DFT results

Formula, Space group, System, Method, Remark, Result
alpha-quartz GeO2, P3121, "S on O's site, net spin 0 μB at charge +2 and 1 μB at charge +1, in a metastable form at charge +1", HSE06 hybrid DFT, it has rearranged away from the named sites; the same atoms are lower as another defect; such values missed their lab check, emission bandwidth at 0 K for hole capture by a center of charge +1 0.46 eV
beta-silicon nitride, -, "complex of a Hf substitutional on Si and a C substitutional on Si, overall spin moment 0 μB when the defect charge is 0, 1 μB when it is -1", HISS, such values missed their lab check, full width at half maximum of the emission band at 0 K for electron capture at charge 0 0.53 eV; emission bandwidth at 0 K for hole capture by a center of charge -1 0.67 eV
rutile TiO2, P42/mnm, "Mg on Ti's site, net spin 0 μB at charge 0 and 1 μB at charge -1, in a metastable form at charge -1", HSE06 hybrid DFT, the same atoms are lower as another defect; one charge is never the lowest (negative U); depends on the cell's size; the host also self-traps holes; such values missed their lab check, emission bandwidth at 0 K for hole capture by a center of charge -1 0.55 eV
sapphire (alumina), -, "complex of an O vacancy and a F substitutional on O, net magnetization 0 μB (q = +1), 1 μB (q = 0), metastable geometry for q = +1", DD-r²SCAN, such values missed their lab check, emission bandwidth at 0 K for hole capture by a center of charge 0 0.71 eV